Calculated properties

Compound, Symmetry, Case, Theory, Density of electronic states g(E) within roughly 0.4 eV on either side of the Fermi level [states/eV per atom]
Ni₃Ag₇Cu₂Sn₄ intermetallic, "Pm, No. 6", "platinum replacing copper (next to 4 Ag, 4 Ni and 4 Sn), substituted fraction x = 1/4", WC, 0.442
zirconium copper gallium germanide ZrCuGaGe, "P4/nmm, No. 129", "neutral hydrogen interstitial, 32-atom simulation cell", r2SCAN+SOC, 0.425